Simulation summary

crystal; functional; remark; Ec − EF at the interface [eV]; EF − Ev at the interface [eV]
BeO(10-10) with a Co₂FeGa(100) overlayer; r²SCAN+rVV10 with HSE06 band edges; this method failed a lab check: a barrier's change between two metals on one substrate; 4.84; 4.76
Co₃O₄(100) with a HoHg(100) overlayer; r²SCAN+rVV10 with HSE06 band edges; "this method failed a lab check: a barrier's change between two metals on one substrate; 4f levels left out"; 1.13; 2.07
Ca₂SiO₄(010) with a Hf₅Te₄(100) overlayer; r²SCAN+rVV10 with HSE06 band edges; this method failed a lab check: a barrier's change between two metals on one substrate; 1.23; 4.70
R-3m Pt3Te4(0001) on R-3 CaPdF6(01-12); r²SCAN+rVV10 with HSE06 band edges; this method failed a lab check: a barrier's change between two metals on one substrate; 0.667; 3.77
NaTmS₂(10-14) with a Pt(100) overlayer; r²SCAN+rVV10 with HSE06 band edges; "this method failed a lab check: a barrier's change between two metals on one substrate; 4f levels left out"; 1.30; 1.87
YF₃(111) with a Ta(110) overlayer; r²SCAN+rVV10 with HSE06 band edges; this method failed a lab check: a barrier's change between two metals on one substrate; 3.37; 6.95
cubic ZnS(110) with a VB₂(10-11) overlayer; r²SCAN+rVV10 with HSE06 band edges; this method failed a lab check: a barrier's change between two metals on one substrate; 0.933; 2.47
InGaAs₂(100) [zincblende (110)] with a TiC(100) overlayer; r²SCAN+rVV10 with HSE06 band edges; this method failed a lab check: a barrier's change between two metals on one substrate; -0.430; 0.989